Computed values

With DFT-r2SCAN, we obtain for NbCrCN (P3m1) ((11-20) biaxial strain, ε = +2%) an electronic DOS in a window of about ±0.2 eV centered on the Fermi energy of 0.157 states/eV per atom, a strain energy per atom of 16.04 meV per atom and a mean biaxial stress (tension positive) of 13.23 GPa. With DFT (LDA), we obtain for CuBiOTe (P4/nmm) ((100) biaxial strain, ε = +2%) (remark: doubtful) an electronic DOS in a window of about ±0.2 eV centered on the Fermi energy of 0.135 states/eV per atom. With LAK, we obtain for SrCaNb2O6 (P4/mmm) an electronic DOS in a window of about ±0.2 eV centered on the Fermi energy of 0.262 states/eV per atom. With r2SCAN+rVV10, we obtain for Ni3Ga2Sn2 (Cm) (uniaxially strained by +2% along [100], zero transverse strain) an electronic DOS in a window of about ±0.2 eV centered on the Fermi energy of 0.458 states/eV per atom. Calculations on MnFePtNi (Pmmm) (+2.4% uniaxial strain along [100], other dimensions held) with WC yield an electronic DOS in a window of about ±0.2 eV centered on the Fermi energy of 1.127 states/eV per atom, a spin polarization near EF of -37.25 % and a maximum local spin moment of 3.334 μ_B. With DFT-PBE, we obtain for BaPbZrNbO6 (F-43m) an electronic DOS in a window of about ±0.2 eV centered on the Fermi energy of 0.297 states/eV per atom. Calculations on Ni4AuCuSn2 (R-3m) (uniaxially strained by -1.5% along [11-20]) with DFT (LDA) yield an electronic DOS in a window of about ±0.2 eV centered on the Fermi energy of 0.488 states/eV per atom, a strain energy per atom of 0.310 meV per atom and an axial stress under uniaxial loading (tensile positive) of -0.282 GPa. Calculations on VSnS4 (Cmmm) (at a pressure of 1 GPa) with DFT-PBEsol yield an electronic DOS in a window of about ±0.2 eV centered on the Fermi energy of 0.393 states/eV per atom, a spin polarization near EF of 64.60 % and a maximum local spin moment of 1.070 μ_B. Calculations on AuInAl (F-43m) with DFT-PBEsol yield an electronic DOS in a window of about ±0.2 eV centered on the Fermi energy of 0.288 states/eV per atom and a ⟨vF⟩ of 12.28 10⁵ m/s. Calculations on Pb2SbVO6 (Pmm2) with DFT-PBEsol yield an electronic DOS in a window of about ±0.2 eV centered on the Fermi energy of 0.243 states/eV per atom, a spin polarization near EF of 65.74 % and a maximum local spin moment of 0.663 μ_B. Calculations on Sr2PdZnSi6 (Cm) with revPBE yield an electronic DOS in a window of about ±0.2 eV centered on the Fermi energy of 0.250 states/eV per atom. With DFT-PBE, we obtain for ZrW2N3 (I4/mmm) an electronic DOS in a window of about ±0.2 eV centered on the Fermi energy of 0.516 states/eV per atom. Calculations on ErZnPb (F-43m) (+3% biaxial (001) strain at constant perpendicular cell length) with DFT-PBEsol (remark: not the ground state) yield an electronic DOS in a window of about ±0.2 eV centered on the Fermi energy of 2.432 states/eV per atom, a ⟨vF⟩ of 0.833 10⁵ m/s, a spin polarization near EF of -87.88 %, a maximum local spin moment of 2.343 μ_B, a strain energy per atom of 13.84 meV per atom and a mean biaxial stress (tension positive) of 2.940 GPa. With r2SCAN+rVV10, we obtain for BFN (P4/mmm) ((110) biaxial strain, ε = -1%) (remark: not the ground state) an electronic DOS in a window of about ±0.2 eV centered on the Fermi energy of 0.132 states/eV per atom, a spin polarization near EF of -45.54 % and a maximum local spin moment of 3.994 μ_B. Calculations on γ-titanium monohydride (P4_2/mmc) with DFT (LDA) yield an electronic DOS in a window of about ±0.2 eV centered on the Fermi energy of 0.595 states/eV per atom and a ⟨vF⟩ of 2.406 10⁵ m/s. Calculations on MnFePd3Ni3 (P4mm) (-1.5% biaxial strain in the (001) plane) with DFT-PBE yield an electronic DOS in a window of about ±0.2 eV centered on the Fermi energy of 0.677 states/eV per atom, a spin polarization near EF of -36.39 % and a maximum local spin moment of 3.651 μ_B. With rSCAN, we obtain for gamma titanium aluminide an electronic DOS in a window of about ±0.2 eV centered on the Fermi energy of 0.806 states/eV per atom and a ⟨vF⟩ of 4.029 10⁵ m/s. Calculations on TaMoNi6 (P-6m2) (at a pressure of 2.5 GPa) with DFT-PBE yield an electronic DOS in a window of about ±0.2 eV centered on the Fermi energy of 0.677 states/eV per atom. Calculations on germanium carbide (Cm) with WC yield an electronic DOS in a window of about ±0.2 eV centered on the Fermi energy of 0.155 states/eV per atom. Calculations on B2 nickel titanium (Pm-3m) with DFT (LDA) yield an electronic DOS in a window of about ±0.2 eV centered on the Fermi energy of 1.391 states/eV per atom and a ⟨vF⟩ of 3.425 10⁵ m/s. Calculations on HfZrV2Si4 (Pm) with DFT (LDA) yield an electronic DOS in a window of about ±0.2 eV centered on the Fermi energy of 0.647 states/eV per atom. With DFT-PBE, we obtain for MoAg (P4/nmm) (same cell size and shape as ZrAg) an electronic DOS in a window of about ±0.2 eV centered on the Fermi energy of 0.958 states/eV per atom, a ⟨vF⟩ of 3.612 10⁵ m/s, a free-carrier plasma energy averaged over all directions of 4.652 eV, a basal-plane Drude plasma energy ħω_p of 4.855 eV, an ωp ∥ c of 4.217 eV and a direction-averaged ρλ of 10.58 10⁻¹⁶ Ω m². Calculations on La3Ni2B2N3 (I4/mmm) ((001) biaxial strain, ε = +1.2%) with DFT-r2SCAN yield an electronic DOS in a window of about ±0.2 eV centered on the Fermi energy of 0.331 states/eV per atom, a strain energy per atom of 2.790 meV per atom and a mean biaxial stress (tension positive) of 2.735 GPa. Calculations on MnCo (P-6m2) (same cell size and shape as TiCo) with DFT-PBEsol yield an electronic DOS in a window of about ±0.2 eV centered on the Fermi energy of 1.455 states/eV per atom, a ⟨vF⟩ of 2.176 10⁵ m/s, a spin polarization near EF of 5.70 % and a maximum local spin moment of 2.959 μ_B.